[r2SCAN+rVV10] α-cristobalite SiO2(101) with 4.9 single silanols per nm², gain peak (mostly the antisymmetric C-H stretch of CH3 bonded to N) in the infrared difference spectrum (after less before, reacting groups only, field normal to the surface, 20 cm-1 line width) of the step O-SiMe3* + ZrCp(NMe2)3 → O-Zr(C5H5)(NMe2)2* + SiMe3(NMe2) (earlier: SiMe3(NMe2) binds at O-H and loses NMe2 as HNMe2), 1.6 nm² cell (remark: not checked against measurements; the product may have lower forms): IR intensity gain per cell, expressed as a single line of equal peak height = 45 km/mol
[r2SCAN+rVV10] AlN(10-10), with one OH on each top Al and one H on each top N, gain peak (mostly the antisymmetric C-H stretch of CH3 bonded to Si) in the infrared difference spectrum (after less before, reacting groups only, field normal to the surface, 20 cm-1 line width) of the step O-H* + SiMe3(NMe2) → O-SiMe3* + HNMe2, 0.9 nm² cell (remark: not checked against measurements; the product may have lower forms): IR intensity gain per cell, expressed as a single line of equal peak height = 18 km/mol
[r2SCAN+rVV10] Si(001)-2×1 with all other surface sites capped by H, gain peak (mostly the symmetric Ge-H stretch of GeH3 bonded to Sn) in the infrared difference spectrum (after less before, reacting groups only, field normal to the surface, 20 cm-1 line width) of the step Ge2H6(g) → GeH3* + GeH3* (at the two atoms of one dimer (bare Si and bare Sn)), supercell cross-section 2.4 nm² (remark: not checked against measurements; the product may have lower forms): IR intensity gain per cell, expressed as a single line of equal peak height = 61 km/mol
[r2SCAN+rVV10] bare (111)-oriented Au, gain peak (mostly the symmetric C-H stretch of CH3 bonded to N) in the infrared difference spectrum (after less before, reacting groups only, field normal to the surface, 20 cm-1 line width) of the step SiMe3(NMe2) → SiMe3* + NMe2*, supercell cross-section 1.2 nm² (remark: not checked against measurements; the real surface's full reconstruction is left out; the product may have lower forms): IR intensity gain per cell, expressed as a single line of equal peak height = 22 km/mol
[r2SCAN+rVV10] hydroxylated α-Al₂O₃(0001) slab bearing 15.3 bridging OH per square nanometer of surface, gain peak (mostly the O-H stretch of hydrogen-bonded OH bonded to two Al) in the infrared difference spectrum (after less before, reacting groups only, field normal to the surface, 20 cm-1 line width) of the step O-H* + O-HfCl3* → (O)2HfCl2* + HCl (earlier: HfCl4 binds at O-H and loses Cl as HCl), supercell cross-section 1.4 nm² (remark: not checked against measurements; the product may have lower forms): IR intensity gain per cell, expressed as a single line of equal peak height = 88 km/mol
[r2SCAN+rVV10] bare Ir(111), gain peak (mostly the symmetric C-H stretch of CH3 bonded to N) in the infrared difference spectrum (after less before, reacting groups only, field normal to the surface, 20 cm-1 line width) of the step Ti(NMe2)4 → Ti(NMe2)3* + NMe2*, 1.0 nm² cell (remark: not checked against measurements; the product may have lower forms): IR intensity gain per cell, expressed as a single line of equal peak height = 86 km/mol
[r2SCAN+rVV10] clean Ge(100)-p(2×2) with buckled dimers, gain peak (mostly the wag of CH2 bonded to C and N) in the infrared difference spectrum (after less before, reacting groups only, field normal to the surface, 20 cm-1 line width) of the step Hf(NEtMe)4 → Hf(NEtMe)3* + NEtMe*, supercell cross-section 1.3 nm² (remark: not checked against measurements; the product may have lower forms): IR intensity gain per cell, expressed as a single line of equal peak height = 5.5 km/mol
[r2SCAN+rVV10] bare (111)-oriented Cu, gain peak (mostly the antisymmetric C-H stretch of CH3 bonded to Si) in the infrared difference spectrum (after less before, reacting groups only, field normal to the surface, 20 cm-1 line width) of the step SiMe3(NMe2) → SiMe3* + NMe2*, supercell cross-section 0.9 nm² (remark: not checked against measurements; the product may have lower forms): IR intensity gain per cell, expressed as a single line of equal peak height = 18 km/mol